DFT results

| formula | symmetry | method | result |
|---|---|---|---|
| tetragonal AgPd$_{8}$ | I4/mmm, no. 139 | r2SCAN | silver electric field gradient (V$_{zz}$) -0.39 ×10²¹ V/m²; Ag-site field-gradient asymmetry parameter 0.00 |
| orthorhombic GaRh$_{5}$Ti$_{6}$ | Immm, no. 71 | r2SCAN | gallium electric field gradient (V$_{zz}$) -2.90 ×10²¹ V/m²; Ga-site field-gradient asymmetry parameter 0.08; size of the Ga NMR quadrupolar coupling C$_{Q}$ 12.0 MHz; position of the highest-frequency peak in the gallium NQR spectrum 6.01 MHz |
| orthorhombic Ga$_{5}$Ir$_{6}$Zr | Cmmm, no. 65 | r2SCAN | zirconium electric field gradient (V$_{zz}$) -2.90 ×10²¹ V/m²; Zr-site field-gradient asymmetry parameter 0.56; size of the Zr NMR quadrupolar coupling C$_{Q}$ 12.4 MHz; position of the highest-frequency peak in the zirconium NQR spectrum 3.52 MHz |
| tetragonal Co$_{2}$Zr$_{3}$Mg | P4/mmm, no. 123 | r2SCAN | magnesium electric field gradient (V$_{zz}$) 0.12 ×10²¹ V/m²; Mg-site field-gradient asymmetry parameter 0.00; size of the Mg NMR quadrupolar coupling C$_{Q}$ 0.565 MHz; position of the highest-frequency peak in the magnesium NQR spectrum 0.169 MHz; cobalt electric field gradient (V$_{zz}$) -0.26 ×10²¹ V/m²; Co-site field-gradient asymmetry parameter 0.00 |